W in Im-3m, vacancy-mediated jump of one Pt solute atom into an adjacent vacant W site, jump vector (0.5, 0.5, 0.5) in fractional coordinates, jump length 2.74 Å / RPBE (remark: not checked against measurements) / migration energy E<sub>m</sub>: 0.82 eV
wet-chemical Si-H bond oxidation by aqueous H<sub>2</sub>O<sub>2</sub> in a Si(SiH<sub>3</sub>)(OH)<sub>2</sub>-H cluster representing silicon, reactants plus 3 explicit H2O, etchant conc. 1 M, multistep oxidative route / DLPNO-CCSD(T)/CBS//B3LYP-D4 plus ωB97M-V/SMD solvation (remark: this method missed its lab check; the change with temperature is unreliable) / log₁₀(k<sub>TST</sub>/s⁻¹) per bond (80 °C, [etchant] = 1 M): -6.8
stack of HfO2 on In-terminated InAs(001), interface 2, the lower cation-terminated (001) face of InAs against HfO2 / DFT (r2SCAN) (remark: one small model of the interface; the same calculation in HSE06 missed its lab check) / ΔE<sub>v</sub> (InAs VBM − a-HfO<sub>2</sub> VBM): 1.65 eV / conduction band edge offset between InAs and amorphous HfO<sub>2</sub> (positive when the InAs edge is lower): 2.81 eV
Te_Mo in free-standing monolayer 2H-MoTe<sub>2</sub> / dielectric-dependent range-separated hybrid r2SCAN / stable charge state at midgap Fermi level: 0.00 e / most positive stable charge state: 1 e / q<sub>min</sub> (stable charge states): -1 e